Formula & Symmetry & System & Method & Remark & Surface energy γ [J m-2] \\
\hline
CoCr₂Te₄ & C2/m, no. 12 & (110)-oriented surface, slab thickness = 11.2 Å & PBEsol & - & 0.67 \\
Br₅PRb₂ & I4mm, no. 107 & (100)-oriented surface, slab thickness = 7.7 Å & WC & doubtful: it includes the strain energy of another functional's geometry & 0.11 \\
MgNi₂Ta & P4/mmm, no. 123 & (110)-oriented surface, slab thickness = 4.3 Å & HSE06 & doubtful: it includes the strain energy of another functional's geometry & 1.66 \\
AgAl₄Co₂Ir & R-3m, no. 166 & (11-20)-oriented surface, slab thickness = 10.4 Å & PBEsol & - & 1.67 \\
AgPt & Pmmn, no. 59 & (010)-oriented surface, slab thickness = 7.1 Å & PET-OMAD-S (machine-learned potential) & - & 1.29 \\
Nb2S & P4/nmm & (100) surface, 6.7 Å film & LDA & doubtful: it includes the strain energy of another functional's geometry & 2.30 \\
SrZnGa2Sn & Imm2 & (100) surface, 8.9 Å film & PBEsol+D3(BJ) & doubtful: it includes the strain energy of another functional's geometry & 1.04 \\
Fe2CoAl & F-43m & (110) surface, 4.0 Å film & optB88-vdW & doubtful: it includes the strain energy of another functional's geometry & 2.44 \\
Ti₈Zn & I4/mmm, no. 139 & (110)-oriented surface, slab thickness = 12.2 Å & PET-OMat-S (machine-learned potential) & - & 1.68 \\
CdInSSb & R3m, no. 160 & (11-20)-oriented surface, slab thickness = 11.0 Å & r2SCAN & - & 0.32 \\
Au₂CuTe₄ & C2/m, no. 12 & (001)-oriented surface, slab thickness = 12.1 Å & AM05 & - & 0.24 \\
AlHfIr₂Sr & I-4m2, no. 119 & (100)-oriented surface, slab thickness = 4.2 Å & HSE06 & doubtful: it includes the strain energy of another functional's geometry & 1.35 \\
CoMoRu₄ & P-6m2, no. 187 & (11-20)-oriented surface, slab thickness = 6.7 Å & r2SCAN & - & 2.95 \\
GaLa₂Rh₂ & Cmce, no. 64 & (110)-oriented surface, slab thickness = 10.1 Å & r2SCAN+SOC & doubtful: it includes the strain energy of another functional's geometry & 1.13 \\
Ga₄InP₅ & I-4m2, no. 119 & (100)-oriented surface, slab thickness = 3.9 Å & HSE06 & - & 0.62 \\
Al₅PSb₄ & R3m, no. 160 & (11-20)-oriented surface, slab thickness = 4.3 Å & r2SCAN & - & 0.51 \\